When tetragonal Co2 Ni1 W1 (space group P4/mmm) is calculated with r²SCAN, the density of states within about 0.4 eV of the Fermi level is 0.808 states/eV per atom. We ran DFT-LDA on Au-site Cd in tetragonal Au1 Ba1 Ge1 Zn2 (space group I4mm) (on 1 of 5 sublattice sites) and found that its density of states within about 0.4 eV of the Fermi level is 0.382 states/eV per atom. We ran HSE on tetragonal O1 Sc2 Y2 (space group P4/mmm) and found that its density of states within about 0.4 eV of the Fermi level is 0.747 states/eV per atom. We ran r²SCAN on a neutral La-on-Mg antisite defect (9-fold site) in tetragonal La3 Mg4 Sc1 (space group P4/mmm) (32 atoms per supercell) and found that its density of states within about 0.4 eV of the Fermi level is 1.032 states/eV per atom.